Computed values

Task: estimate the PBEsol result for the (100) surface of IrRh2Co4 (C2/m) (12.7 Å film).
Answer: DOS within ~0.2 eV of EF 1.467 states/eV per atom, DOS spin polarization near EF -24.33 % and largest atomic spin magnetic moment 1.871 μ_B

Q: What does r2SCAN give for the (110) surface of tetragonal WMo2Co2 (I4mm) (10.9 Å film)?
A: The DOS within ~0.2 eV of EF is 0.737 states/eV per atom, the DOS spin polarization near EF is -30.23 % and the largest atomic spin magnetic moment is 1.647 μ_B.

Task: estimate the r2SCAN+D3(BJ)-ATM result for CaNbO3 (R3c).
Answer: DOS within ~0.2 eV of EF 0.329 states/eV per atom

Q: What does LDA give for the (101) surface of tetragonal Hf8Sn (I4/mmm) (7.8 Å film)?
A: The DOS within ~0.2 eV of EF is 1.337 states/eV per atom.